DFT results

SevenNet-l3i5 (machine-learned potential) predicts that Nb5Mo3 (P4/mmm) (-1% equibiaxial strain in (100)) (remark: without LO-TO splitting) has a highest-frequency Γ mode without LO–TO splitting of 195 cm⁻¹.

MACE-MPA-0 (machine-learned potential) predicts that TiRu2RhAl2 (Cmmm) (ε_[010] = -1.2%, uniaxial) (remark: without LO-TO splitting) has a highest-frequency Γ mode without LO–TO splitting of 326 cm⁻¹.